Calculations on ZrO2:Ca (Pca2₁, 3.12% cation-site substitution, 1.56% of O sites vacant for charge balance) ((001) film, 0% biaxial strain, Zr31CaO63 SQS cell, homogeneous polarization switching via Pbcm with O crossing the cation planes) with PBEsol (remark: the same calculation in r2SCAN+rVV10 missed its lab check; real films switch at far lower fields) yield an Ec,int from the path's maximum slope, forward direction of 15.5 MV/cm and a backward intrinsic coercive field (maximum-slope estimate from the switching path) of 15.4 MV/cm.